Calculated properties

Y-Ru compound Y₂Ru in I4/mcm, tetragonal / r2SCAN / bulk modulus 78 GPa
Ca-Cd-Zn compound CaCd₂Zn in Cmcm, orthorhombic / r2SCAN / bulk modulus 50 GPa
Tb-In-Sn compound Tb₂In₃Sn₃ in Pmmm, orthorhombic / r²SCAN+rVV10 / bulk modulus 66 GPa
lanthanum copper germanide LaCuGe₂ in Cmcm, orthorhombic / r²SCAN+rVV10 / bulk modulus 92 GPa
Hg8Cd7NbTe8Se8 in P1 / r²SCAN+rVV10 / bulk modulus 43 GPa
Ho₃CO₂ in C2/c, monoclinic / r2SCAN / bulk modulus 159 GPa
Rb2MgZnF6 in Fm-3m / r2SCAN / bulk modulus 80 GPa
ZnGaON in Pca2₁, orthorhombic / r2SCAN / bulk modulus 170 GPa
lanthanum indium oxide La₄In₂O in I4/mmm, tetragonal / r²SCAN+rVV10 / bulk modulus 58 GPa
HfZr26P27 in Fm-3m / r2SCAN / bulk modulus 142 GPa
calcium bismuth vanadium oxide Ca₂BiVO₆ in Cmc2₁, orthorhombic / r²SCAN+rVV10 / bulk modulus 78 GPa
calcium platinum silicide Ca₂Pt₃Si in R3̄m, rhombohedral / r2SCAN / bulk modulus 136 GPa